First-principles data

Compound, Symmetry, System, Theory, Remark, Result
Pt8Te, I4/mmm, -, r²SCAN, -, modulus of elasticity in shear 46 GPa; elastic modulus (E) 129 GPa
bismuth tellurium chloride (BiTeCl), P63mc, -, HSE06+D3, -, magnetic moment 0.00 μB per atom
Fe2CoSn, F-43m, nitrogen interstitial, r²SCAN, -, E_bind (single N interstitial) -1.19 eV; ΔV_rel(N_i) 8.3 Å³; ΔM_tot of the cell on adding one N atom 0.61 μ_B
2H-TaS2, P63/mmc, -, r²SCAN+rVV10, the magnetic order is undecided, largest atomic magnetic moment 0.30 μ_B; absolute value of the spin polarization at EF 52 %